Within ωB97M-V//PBE0-D3(BJ), the gas-phase reaction Sb(OEt)3 → Sb(OH)(OEt)2 + C2H4 (remark: not checked against measurements) is found to have a HTS − H_reactants at 298 K, single step of 252.6 kJ mol⁻¹, a ΔG‡ (298 K, 1 bar), one step of 254 kJ mol⁻¹, a ΔG‡ (500 K, 1 bar), one step of 254 kJ mol⁻¹ and a ΔG‡ (700 K, 1 bar), one step of 254 kJ mol⁻¹.